Simulation summary

hexagonal La<sub>2</sub>O<sub>3</sub> (space group P-3m1), zirconium-fluorine pair (Zr<sub>La</sub>–F<sub>O</sub>), charge -1, spin 1/2, on the O site with 6 La at a mean 2.73 Å, about C1 symmetry, nucleus: La with 7 O at 2.31 to 2.74 Å, 3.85 Å from the atom with the most spin / r2SCAN on HSE06 geometries (remark: the cell is far too small for this state; the isotropic part lacks core polarization) / isotropic ¹³⁹La hyperfine coupling a: 22.0 MHz / axial ¹³⁹La hyperfine coupling b (A∥ = a + 2b): -0.40 MHz